r2SCAN meta-GGA run on ReO3-type ScF₃ finished: V_zz(Sc) = 0.00 ×10²¹ V/m², V_zz(F) = 5.85 ×10²¹ V/m², F quadrupolar asymmetry parameter η_Q = 0.00
r2SCAN meta-GGA run on RhLaAs [P6̄m2, No. 187] finished: V_zz(As) = -3.59 ×10²¹ V/m², As quadrupolar asymmetry parameter η_Q = 0.00, magnitude of C_Q(As) = 27.0 MHz, position of the highest-frequency peak in the arsenic NQR spectrum = 13.5 MHz
r2SCAN+rVV10 run on CsK3Na2Sb2 [P3m1] finished: V_zz(Cs) = -4.01 ×10²¹ V/m², Cs quadrupolar asymmetry parameter η_Q = 0.00, magnitude of C_Q(Cs) = 0.332 MHz, position of the highest-frequency peak in the cesium NQR spectrum = 0.071 MHz
r2SCAN meta-GGA run on HfPuSr₂N₄ [P2/m, No. 10] finished: V_zz(Hf) = 12.2 ×10²¹ V/m², Hf quadrupolar asymmetry parameter η_Q = 0.77, magnitude of C_Q(Hf) = 993 MHz, position of the highest-frequency peak in the hafnium NQR spectrum = 199 MHz